DFT results

Q: What does mTASK give for Mg$_{4}$RbSb$_{3}$ (P4/mmm) (+1% uniaxial strain along [001])?
A: The mean electron effective mass is 0.41 electron masses.